We ran DFT (r2SCAN) on Mn4Pt2Zn2C (P4/mmm) and found that its energy of formation is -0.3 eV/atom.